DFT results

## YRh$_2$B$_2$C (I4/mmm), at 20 GPa
GGA-PBEsol results
min. optical phonon freq. at Γ (imag. as negative): 120.2 1/cm

## ZrSn$_2$PtSe$_8$ (P2/m), at 1 GPa
rev-vdW-DF2 results
cell volume per atom: 24.5 Å3/atom

## Hf$_3$Au$_5$ (P4/mmm)
BEEF-vdW results
density of states within about 0.2 eV of the Fermi energy: 0.602 states/eV per atom

## Mn$_3$CoPtNi (P4mm)
WC results
density of states within about 0.2 eV of the Fermi energy: 0.645 states/eV per atom
spin polarization near E$_F$: 21.14 %
highest spin moment of any atom: 3.573 μB

## BaSP$_2$O$_8$ (C2/m)
GGA-PBEsol results
remark: doubtful
electron effective mass m*: 0.98 m0

## TiTaPt$_2$AlCu$_3$ (Pmm2), -3% biaxial strain in the (001) plane
HSE results
density of states within about 0.2 eV of the Fermi energy: 0.398 states/eV per atom

## RuFe$_2$AlC (P4/mmm), spins up-up-down
r²SCAN results
magnetization M: 0.30 Bohr magnetons per atom

## PdNiAuIn (Pmmm)
vdW-DF-cx results
remark: doubtful
Fermi-surface average of v$_F$: 4.332 10⁵ m/s

## Sn$_2$S$_3$Se (C2/m), +2% biaxial strain in the (001) plane
r²SCAN+D3(BJ) results
harmonic mean of the directional hole effective masses: 0.944 m0
E(ε) − E(0): 4.625 meV atom⁻¹
mean in-plane normal stress in the tension-positive convention: 1.528 GPa

## CdMgSTe (I-4m2)
HSE results
density of states within about 0.2 eV of the Fermi energy: 0.025 states/eV per atom

## Ca$_2$PdAu$_3$In$_2$ (P3m1), +2% biaxial strain in the (0001) plane
r²SCAN results
cell length a: 4.787 Å
unit-cell parameter c: 8.985 Å
ρ$_{calc}$: 9.380 g/cm^3
average nearest-neighbor distance ⟨d$_{NN}$⟩: 2.893 Å
shortest Pd–neighbor distance in the first coordination shell: 2.818 Å
longest Pd–X distance (X = first-shell neighbor): 3.177 Å

## Ti5Co4Ag (P4/mmm), +0.5% uniaxial strain along [110]
EAM (force field) results
remark: doubtful: it relaxed to a cell whose proportions differ from the given one's by over 8%
E(ε) − E(0): 0.069 meV atom⁻¹
stress along the uniaxial loading direction (positive for tension): 0.298 GPa